| Crystal | System | Functional | Remark | Ionization potential [eV] |
|---|---|---|---|---|
| SnPtS4 | sheet, +3% uniaxial strain along a shortest lattice vector, other dimensions held | BLYP | - | 6.13 |
| PTeSbSe2 | isolated sheet | GGA-PBE | doubtful | 4.73 |
| BiSbI6 | isolated sheet, +1% uniaxial strain along the shortest lattice vector | LDA | - | 6.17 |
| ordered Mg0.5Cd0.5Cl2 | isolated sheet, ΔL/L_0 = +2% along the in-plane direction orthogonal to a shortest lattice vector, other dimensions clamped | GGA-PBEsol | - | 7.97 |
| aluminum nitride (AlN) | isolated sheet, +1.6% uniaxial strain along the shortest lattice vector | PBE0@PBE | - | 6.61 |
| ZrPtS2Se2 | isolated sheet, ΔL/L_0 = +3% along the in-plane direction orthogonal to a shortest lattice vector, other dimensions clamped | TPSS | doubtful | 5.51 |
| BiSbSe3 | sheet, +2.4% biaxial strain in its plane | LDA | doubtful | 6.08 |
| Pt3SeS5 | isolated sheet, +1.5% equibiaxial in-plane strain | GGA-PBEsol | doubtful | 6.32 |
| Bi2ScSbSe2Te4 | sheet | GGA-PBE | doubtful | 5.44 |
| SnGeSb4Se8 | isolated sheet | r²SCAN | doubtful | 5.81 |
| PtSSe | sheet, +1.2% biaxial strain in its plane | GGA-PBEsol | doubtful | 6.04 |
| zirconium platinum sulfide (ZrPtS4) | isolated sheet, ΔL/L_0 = +2% along the in-plane direction orthogonal to a shortest lattice vector, other dimensions clamped | LDA | - | 6.20 |
| Zr2SSe3 | sheet | PBE0@PBE | - | 6.53 |
| molybdenum telluride (MoTe2) | isolated sheet | HSE | - | 5.23 |
| ordered Sb2Se0.5Te2.5 | isolated sheet, +0.5% equibiaxial in-plane strain | RPBE | - | 4.72 |
| In2SeS | sheet, +3% biaxial strain in its plane | GGA-PBEsol | doubtful | 6.04 |
| indium sulfide (InS) | isolated sheet | GGA-PBEsol | - | 6.40 |
| SbAsSeTe2 | sheet | GGA-PBEsol | - | 4.88 |
| ordered InTe0.5Se0.5 | isolated sheet | LDA | doubtful | 5.43 |
| Bi2S3 | sheet | WC | - | 6.37 |
| gallium telluride (GaTe) | isolated sheet | PW91 | - | 5.37 |
| ruthenium nickel fluoride (RuNiF6) | isolated sheet | GGA-PBEsol | not the ground state | 6.88 |
| BiSbTe3 | sheet | GGA-PBEsol | - | 5.17 |
| gold iodide (AuI) | isolated sheet | PBE0@PBE | - | 5.98 |
| platinum zirconium titanium sulfide (PtZrTiS6) | isolated sheet, +3% equibiaxial in-plane strain | GGA-PBE | - | 6.39 |
| GeSe | isolated sheet, -1% equibiaxial in-plane strain | HSEsol | - | 4.29 |
| MoO3 | sheet | r²SCAN | - | 8.89 |
| ordered WSe1.5Te0.5 | isolated sheet, +0.8% equibiaxial in-plane strain | HSE | doubtful | 5.18 |
| hafnium sulfide (HfS2) | isolated sheet, keeping the HfSe2 lattice | HSE | - | 7.23 |
| SnSSe | isolated sheet, -2.4% uniaxial strain along the shortest lattice vector | PBEsol+SOC | doubtful | 6.13 |
| ordered W0.5Mo0.5Te2 | isolated sheet, -0.8% equibiaxial in-plane strain | LDA | - | 5.01 |
| bismuth iodide (BiI3) | isolated sheet | PBEsol+D3(BJ) | - | 6.35 |